DFT results

Si–N bond-breaking reaction of SiF3-NHSiH3 (a cluster representing silicon nitride) with HF and acetic acid in water, 3 additional explicit water molecules, 1 M preassociated etchant, associative pathway by ωB97M-V/C-PCM//B3LYP-D4 (remark: this method missed its lab check; ωB97M-V's Si-N barriers are far below those from measured etch rates) → Gibbs energy barrier at 25 °C (largest rise from the reactants or any minimum reached first) 47.1 kJ/mol, log10 of the Eyring rate per bond in s⁻¹ (25 °C, 1 mol/L of preassociated etchant) 4.5
α-cristobalite SiO2(101) with 4.9 F per nm², etch step (*O)SiF3 + CF4(g) → *OCF3 + SiF4(g) (CF4 breaking the last Si-O back bond; once the site has reacted with 2 HF), 1.63 nm² cell by r2SCAN+rVV10 → zero-point correction to the activation barrier (from the adsorbed state) -0.01 eV, zero-point correction to the transition-state energy (relative to the separated reactants) 0.01 eV, zero-point correction to the adsorption energy before reaction 0.02 eV, zero-point correction to the reaction energy (from the separated reactants to the separated products) -0.01 eV
(N2)_i in a-InGaO (In:Ga = 3:1), at a site beside a void where it rests at charge 0 as an N2 molecule, with N bonded to In at 2.60 Å, and N bonded to In at 2.49 Å, Fermi level at the conduction band minimum, against N2 gas by HISS (remark: a learned potential made the glass; not checked against measurements; without dispersion; one site in one model) → formation energy (charge 0) 1.93 eV
metathesis reaction NbCl5 + AlI3 → NbCl4I + AlClI2 in the gas phase by CCSD(T)//ωB97X-D3(BJ) (remark: not checked against measurements) → reaction enthalpy at 298 K -8.6 kJ/mol
cubic copper (Cu) [Fm-3m, #225], Sc replacing Cu at the peak of the γ-surface path for a 1/6[11-2] displacement on (111) by DFT-r2SCAN (remark: not checked against measurements) → segregation energy (on the site nearest the fault plane, negative if bound) -0.120 eV, change in the fault energy per 1% of sites (estimated for a dilute random solution) -6.6 mJ/m²
a stack of HfO2/SiO2 on Si0.5Ge0.5(001) strained to Si, interface 4, the lower (001) face of Si0.5Ge0.5 against SiO2 by HISS (remark: one small model of the interface; the alloy is an ordered stand-in; the same calculation in HSE06 missed its lab check) → valence band offset (VBM of Si0.5Ge0.5 less that of amorphous SiO2) 4.85 eV, conduction band offset (CBM of amorphous SiO2 less that of Si0.5Ge0.5) 2.71 eV
dissociation of adsorbed MoBr into adsorbed Mo and Br on the Si-terminated (112) surface of tetragonal MoSi2 at an initial oxygen coverage of 12.1 atoms/nm², 1.24 nm² surface supercell by harmonic transition-state theory on r2SCAN+rVV10//rev-vdW-DF2 (remark: the same calculation in rev-vdW-DF2 missed its lab check on clean surfaces' barriers; the surface itself rearranges; the layer rearranges into a higher form than its reference, and a lower one may exist; an adsorbed atom has sunk below the surface; the layer has a lower arrangement that the search missed; may include a further rebuilding of the surface) → log10 of the backward rate constant in s⁻¹ (300 °C, per site at unit coverages) 9.2
bare Al(111), band of the Al-Cl stretch of Cl bonded to Al (one mode per cell) at the reacting site after the step MoOCl4 → MoOCl3* + Cl*, 1.1 nm² cell by rev-vdW-DF2 (remark: such values missed their lab check in r2SCAN+rVV10; the product may have lower forms) → harmonic wavenumber 417 cm-1